Simulation summary

Within DFT (PBEsol), Al₇In₂ (#162) is found to have a mean density of states in a window of roughly ±0.2 eV centred on E_F of 0.385 states/eV per atom. WNi (Pmma) was studied in vdW-DF3-opt1, where its mean density of states in a window of roughly ±0.2 eV centred on E_F equals 0.750 states/eV per atom and its ⟨v_F⟩ equals 3.931 10⁵ m/s. VNbO5 (P4/nmm) was studied in HSE06+D3, where its onset energy of strong light absorption (abs. coeff. 10/μm) equals 4.299 eV, its R(589 nm) equals 13.30 %, its 589 nm refractive index equals 2.148, its extinction coefficient at 589 nm equals 0.000, its 193 nm refractive index equals 1.975 and its extinction coefficient at 193 nm equals 1.029. Ba3As2Sb (P-62m) (-1.2% biaxial strain in the (10-10) plane) was studied in PET-OMat-S (machine-learned potential), where its elastic strain energy equals 1.346 meV/atom and its average in-plane stress (σ_xx + σ_yy)/2 (tensile > 0) equals -0.476 GPa. Mn₆Pt₂Fe (#12) was studied in hybrid DFT (HSE06) (remark: not the ground state; doubtful: it includes the strain energy of another functional's geometry), where its formation energy equals -0.19 eV/atom. NiCo₆Fe₂Y₃ (#166) was studied in DFT (PBEsol), where its magnetic moment equals 0.89 μ_B/atom. Within MS-B86bl, Zn₃BeSe₄ (#215) ([001] axis strained uniaxially by +3%) is found to have a volume per atom of 21.9 Å^3/atom. NaBaTiBiO6 (F-43m) (+0.5% biaxial strain in the (001) plane) was studied in DFT (r2SCAN), where its elastic strain energy equals 0.531 meV/atom and its average in-plane stress (σ_xx + σ_yy)/2 (tensile > 0) equals 1.621 GPa. Within DFT (PBEsol), lithium hexafluoroplumbate (#150) is found to have a VRH shear modulus G of 16.28 GPa, a Young's modulus E in the Hill approximation of 42.68 GPa, an elastic stiffness constant C11 of 66.00 GPa, an elastic stiffness constant C12 of 31.85 GPa and an elastic stiffness constant C13 of 24.41 GPa. In₂AgAu (#156) (4 GPa) was studied in BLYP (remark: doubtful), where its ⟨v_F⟩ equals 9.519 10⁵ m/s. Within DFT (PBEsol), AuCaAs (#186) is found to have a volume per atom of 21.7 Å^3/atom. ZnSn₃Se₄ (#166) was studied in DFT (r2SCAN), where its volume per atom equals 25.1 Å^3/atom. GaInNb₄C₂ (#187) was studied in PET-MAD-S 1.6 (machine-learned potential) (remark: without LO-TO splitting), where its maximum zone-center phonon frequency (no LO-TO splitting) equals 589 1/cm. Within OFR2, SbS (#216) is found to have a theoretical band-gap energy of 0.00 eV. Within DFT (r2SCAN), Fr4Mg2Se3S (Cm) is found to have an electron band mass of 0.24 m_0. Fr2PdF5 (P4/mmm) (+0.5% biaxial strain in the (001) plane) was studied in PET-MAD-S 1.6 (machine-learned potential), where its elastic strain energy equals 0.152 meV/atom and its average in-plane stress (σ_xx + σ_yy)/2 (tensile > 0) equals 0.227 GPa. NaKRbAs (#186) was studied in DFT (r2SCAN), where its bulk modulus B equals 16 GPa. Al₄Ir₅Mn (#123) was studied in DFT (LDA) (remark: doubtful: it includes the strain energy of another functional's geometry), where its formation energy equals -0.74 eV/atom. Within DFT (r2SCAN), a 2D slab of chromium(III) oxychloride (uniaxial strain of -0.5% in the sheet plane, transverse to the shortest primitive vector) is found to have a magnetic moment of 1.00 μ_B/atom. In₂AuAg₃MgCa (#160) (R3m ordering, 17% unlike pairs) was studied in DFT (PBEsol) (remark: doubtful: the cells may differ in a second way, such as a distortion that only some of them made, so their differences needn't come from the stated change), where its total energy with respect to the Cm-ordered phase equals -6.731 meV/atom. Within DFT (PBEsol), Au₂Ag₂Mg₆Ba (#38) is found to have a volume per atom of 21.7 Å^3/atom. Within hybrid DFT (HSE06), AgNiRhW (#99) is found to have a theoretical band-gap energy of 0.00 eV. Pt₃Mo (#166) was studied in optB88-vdW, where its mean density of states in a window of roughly ±0.2 eV centred on E_F equals 0.899 states/eV per atom and its ⟨v_F⟩ equals 4.842 10⁵ m/s. Within TASK, Zn₂PbSe₂Te (#156) is found to have an electron band mass of 0.90 m_0.